- P42/nmc-phase HfO2 whose cation sites are 6.25% La and whose O sites are 1.56% vacant, the vacancies compensating the dopant, epitaxially strained to the (001) plane of the polar phase at 0% biaxial strain, in its own lowest-energy orientation, single Hf30La2O63 SQS: r²SCAN+rVV10 (remark: the tetragonal cell is distorted, and is tetragonal only on average) average dynamical charge of La, Born (transverse) 4.24 e, average dynamical charge of Hf, Born (transverse) 5.19 e, average dynamical charge of O, Born (transverse) -2.61 e
- cation–anion co-doped tetragonal Hf0.5Zr0.5O2 (P42/nmc) with La on 6.25% of cation sites and H on 3.12% of anion sites, fully relaxed Hf15Zr15La2O62H2 supercell, one special quasi-random structure: r²SCAN+rVV10 average dynamical charge of La, Born (transverse) 4.18 e, average dynamical charge of Hf, Born (transverse) 5.28 e, average dynamical charge of Zr, Born (transverse) 5.36 e, average dynamical charge of O, Born (transverse) -2.68 e, average dynamical charge of H, Born (transverse) -0.96 e
- tetragonal Hf0.5Zr0.5O2:La,W (P42/nmc, 6.25% La and 3.12% W relative to all cations), fully relaxed Zr15Hf14La2WO64 supercell, one special quasi-random structure: r²SCAN+rVV10 average dynamical charge of La, Born (transverse) 4.28 e, average dynamical charge of Hf, Born (transverse) 5.31 e, average dynamical charge of Zr, Born (transverse) 5.40 e, average dynamical charge of W, Born (transverse) 6.31 e, average dynamical charge of O, Born (transverse) -2.66 e